Simulation summary

Compound	Space group	System	Functional	Remark	Result
Ta3CrV2C6	C2/m, no. 12	ε_biax = +0.8% in the (100) plane	PET-OMat-S (machine-learned potential)	-	E(ε) − E(0) 2.145 meV per atom; ⟨σ_∥⟩ (tension positive) 4.172 GPa
RuNiGe2	P21	+0.5% biaxial strain in the (010) plane	r²SCAN	doubtful: it includes the strain energy of another functional's geometry	E(ε) − E(0) 2.493 meV per atom
Ni4SiGe3	Pm	+2% uniaxial strain along [010]	PET-OMAD-S (machine-learned potential)	-	E(ε) − E(0) 0.944 meV per atom; uniaxial stress (+ tensile, − compressive) 1.235 GPa
ZrHfO4	I4_1/a, no. 88	uniaxial strain ε = -0.8% along [001]	PET-MAD-S 1.6 (machine-learned potential)	-	E(ε) − E(0) 0.633 meV per atom; uniaxial stress (+ tensile, − compressive) -2.364 GPa
Ni3Cu3Sn2	Amm2	+1.2% biaxial strain in the (100) plane	MACE-MPA-0 (machine-learned potential)	-	E(ε) − E(0) 2.369 meV per atom; ⟨σ_∥⟩ (tension positive) 2.241 GPa
MnFe3Ni12	P4/mmm	-0.8% biaxial strain in the (001) plane	SevenNet-0 (machine-learned potential)	-	E(ε) − E(0) 0.753 meV per atom; ⟨σ_∥⟩ (tension positive) -1.331 GPa
galena (PbS)	Fm-3m	+2.25% biaxial strain in the (001) plane	MS2	-	E(ε) − E(0) 11.27 meV per atom; ⟨σ_∥⟩ (tension positive) 3.041 GPa
Au2Na	Fd-3m, no. 227	ε_biax = -1% in the (001) plane	GGA-PBEsol	doubtful: it includes the strain energy of another functional's geometry	E(ε) − E(0) -2.992 meV per atom
Ta2ScLuO8	Cm, no. 8	uniaxial strain ε = -2% along [100]	PET-MAD-S 1.6 (machine-learned potential)	-	E(ε) − E(0) 3.447 meV per atom; uniaxial stress (+ tensile, − compressive) -3.894 GPa
InGaPAs	P3m1	+3.6% shear strain between [1-100] and [11-20]	LDA	-	E(ε) − E(0) 3.290 meV per atom; shear component of the stress tensor 1.275 GPa
Sn3Ge3As8	R3, no. 146	uniaxial strain ε = -3% along [0001]	GGA-PBE	-	E(ε) − E(0) 4.848 meV per atom; uniaxial stress (+ tensile, − compressive) -1.778 GPa
Ta2Zr	I4/mmm, no. 139	uniaxially strained by +3% along [001], zero transverse strain	EAM (force field)	-	E(ε) − E(0) 11.57 meV per atom; uniaxial stress (+ tensile, − compressive) 6.194 GPa
Ta2HfC3	Immm, no. 71	ε_biax = +1.5% in the (001) plane	SevenNet-l3i5 (machine-learned potential)	-	E(ε) − E(0) 8.661 meV per atom; ⟨σ_∥⟩ (tension positive) 7.820 GPa
Ag2ZnO2	P21/c	+1% biaxial strain in the (100) plane	GGA-PBE	-	E(ε) − E(0) 0.909 meV per atom; ⟨σ_∥⟩ (tension positive) 1.040 GPa
SnSi2Ge3	I-4m2, no. 119	ε_biax = +1% in the (001) plane	PET-OMat-S (machine-learned potential)	-	E(ε) − E(0) 1.515 meV per atom; ⟨σ_∥⟩ (tension positive) 0.971 GPa
Chevrel-phase Mo6NaSe8	-	ε_biax = +1.2% in the (0001) plane	PET-MAD-S 1.6 (machine-learned potential)	-	E(ε) − E(0) 1.072 meV per atom; ⟨σ_∥⟩ (tension positive) 0.664 GPa
AlB2N3	Cmc21	+1.2% shear strain between [010] and [001]	PET-OMat-S (machine-learned potential)	-	E(ε) − E(0) 0.811 meV per atom; shear component of the stress tensor 2.921 GPa
Cs2FeCdC6N6	Fm-3m	-1.2% biaxial strain in the (001) plane	SevenNet-0 (machine-learned potential)	-	E(ε) − E(0) 1.365 meV per atom; ⟨σ_∥⟩ (tension positive) -0.993 GPa
Sn3SSeTe	I4mm, no. 107	ε_biax = +2% in the (100) plane	GGA-PBEsol	-	E(ε) − E(0) 4.167 meV per atom; ⟨σ_∥⟩ (tension positive) 1.191 GPa
Cd5SSe2Te2	R3m, no. 160	ε_biax = -3% in the (0001) plane	Stillinger-Weber (force field)	-	E(ε) − E(0) 16.05 meV per atom; ⟨σ_∥⟩ (tension positive) -3.024 GPa
hcp Pd	P63/mmc	+2% biaxial strain in the (10-10) plane, other dimensions held	PET-OMAD-S (machine-learned potential)	-	E(ε) − E(0) 14.01 meV per atom; ⟨σ_∥⟩ (tension positive) 7.168 GPa
Ge2BiSb3Te8	R3m	-1% biaxial strain in the (0001) plane	PET-MAD-S 1.6 (machine-learned potential)	-	E(ε) − E(0) 0.855 meV per atom; ⟨σ_∥⟩ (tension positive) -0.459 GPa
Mg2GeSiO6	Cc, no. 9	uniaxial strain ε = +2.4% along [010]	SevenNet-l3i5 (machine-learned potential)	-	E(ε) − E(0) 1.999 meV per atom; uniaxial stress (+ tensile, − compressive) 2.243 GPa
PtS2	-	2D form, both in-plane lattice constants changed by +2.4%	PET-MAD-S 1.6+D3(BJ) (machine-learned potential)	-	E(ε) − E(0) 13.52 meV per atom; mean normal membrane stress (tension positive) 2.465 N/m